First-principles data

At the MACE-MPA-0 (machine-learned potential) level, the Sc3O (10-10) surface (space group #167) (8.1 Å thin film) shows a surface energy of 1.39 J/m2.

At the HISS level, the CsLaTe2 (11-20) surface (space group #160) (11.7 Å thin film) (remark: doubtful: it includes the strain energy of another functional's geometry) shows a surface energy of 0.42 J/m2.